First-principles data

compound  system  theory  remark  shortest bond from adsorbate S to surface Ge [Å]  shortest bond from adsorbate S to surface Si [Å]
atomic S adsorbed on Si0.5Ge0.5(100)-(2×1), with one H on each dimer atom  coverage of 0.82 nm⁻²  r2SCAN+rVV10  one random arrangement of the alloy; a bond of the surface opens  2.26  2.15